Simulation summary

Q: What does r2SCAN+rVV10 give for a film of rhombohedral RbLuS2(10-14) on trigonal Te(10-10)?
A: The ideal work of separation (W_sep) is 0.349 J m⁻², the minimum distance across the interface d_min is 2.84 Å and the interface dipole potential step ΔV is -0.654 eV.

Task: estimate the a dielectric-dependent hybrid + spin-orbit coupling result for the β-(Al0.75Ga0.25)2O3–β-AlGaO3 heterointerface, (001) orientation, at the in-plane lattice constant of β-AlGaO3 (remark: this method failed a lab check: barrier for holes).
Answer: E_v(first layer) - E_v(second layer) -0.181 eV

Task: estimate the r2SCAN+rVV10 with HSE06 band edges result for the cubic ThN(100)/tetragonal LaCuOS(001) interface (remark: this method failed a lab check: a barrier's change between two metals on one substrate).
Answer: electron barrier height 0.672 eV and hole barrier height 2.18 eV

Task: estimate the DFT-r2SCAN result for ordered Ge0.125Si0.875 (R3m).
Answer: bulk modulus B 94 GPa